Simulation summary

r2SCAN meta-GGA run on rhombohedral Pd7P3 in No. 148 finished: ε1 at 633 nm = -3.2, Im(ε) at 633 nm = 16